According to rev-vdW-DF2//r2SCAN+rVV10, the etch step (*N)2(*NH)Si(NH2) + HF(g) + NH3(g) → (*N)2(*NH)SiF + NH3(g) + NH3(g) (HF replacing NH2, with NH3 as the proton's relay) on NH<sub>2</sub>/NH-terminated a-Si<sub>3</sub>N<sub>4</sub> (4.3 NH<sub>2</sub> nm⁻², 4.3 NH nm⁻²) (Si site with initial Si-N bond lengths of 1.71, 1.71, 1.81 and 1.85 Å, cleavage of the 1.71 Å bond, 1.16 nm² surface cell) (remark: not checked against measurements; a proton is already shared or passed in the adsorbed state; one patch of a glass that a learned potential made; one site of one small amorphous model; the surface is metastable, as it has a lower form) has an E<sub>coads</sub> (both molecules before reaction, negative when bound) of -1.61 eV.
At the HSE06-D3(BJ)//r2SCAN+rVV10 with a ωB97M-V cluster correction level, the etch step (*O)SiF3 + HF(g) + H2O(g) → *OH + H2O(g) + SiF4(g) (HF breaking the last Si-O back bond, with H2O as the proton's relay; once the site has reacted with 2 HF) on α-cristobalite SiO2(101) with 4.9 NH2 per nm² (1.63 nm² cell) (remark: not checked against measurements; a proton is already shared or passed in the adsorbed state; the surface is metastable, as it has a lower form) shows an E<sub>coads</sub> (both molecules before reaction, negative when bound) of -1.12 eV.